First-principles data

Compound; Space group; Case; Theory; Remark; WF [eV]
Mo₃Pt₂N; P4₁32; (001) facet, 8.5 Å thick film; r²SCAN; -; 4.61
CoSn4; P4/nbm; (100) surface, 12.4 Å film; r²SCAN+rVV10; -; 4.26
Hf3Zr2CN4; I4/mmm; (110) surface, 9.1 Å film; PBEsol; -; 2.37
Y5NiAu4; P4/mmm; (110) surface, 9.9 Å film; r²SCAN; -; 3.30
Nb₃Pd; -; (010) slab, ≈9-Å-thick layer, film plane {110} in the underlying cubic frame, outermost Nb exchanged for Cr; HSE06; doubtful: the run may have ended in a false, metastable or unconverged electronic or spin state; 3.75
Ta4Nb5; I4/mmm; (100) surface, 19.7 Å film; r²SCAN; -; 3.59
Ca₂YGa₆; -; (10-10) slab, approximately 13 Å in thickness, {11-20}-oriented with respect to the parent hexagonal axes; HSE12s+SOC; -; 4.19
SrHfPt; P4/nmm; (100) surface, 9.3 Å film; HSE06; -; 3.00
SrScAs; P4/nmm; (100) facet, 10.6 Å thick film; r²SCAN+D3(BJ)-ATM; -; 3.19
SrAgIn; P-62m; (10-10) facet, 13.5 Å thick film; r²SCAN+SOC; -; 2.58
ScAgAs₂; P4/nmm; (100) facet, 9.6 Å thick film; HSE06; -; 4.62
WCr; P4/nmm; (001) facet, 12.0 Å thick film; BLYP; -; 3.25
Ru₄Co; -; (0001) slab, ≈11-Å-thick layer, film plane {111} in the underlying cubic frame, outermost Ru exchanged for Cu; LDA; doubtful; 5.12
Ag2CuIn4; C2/m; (001) surface, 16.2 Å film; r²SCAN; -; 4.10
ZrTiPdIn; P4mm; (110) facet, 8.5 Å thick film; HSE06; -; 3.99
VAu₃; P4/nmm; (100) facet, 6.2 Å thick film; PBEsol; -; 4.83